Within PBE0, Ba4Mg3(CO3)6(C2O4) (C2) is found to have a theoretical energy band gap of 6.0 eV.
MnMo<sub>2</sub>O<sub>7</sub> (R-3) was studied in r2SCAN+U, where its net magnetization equals 0.0 μ_B/atom.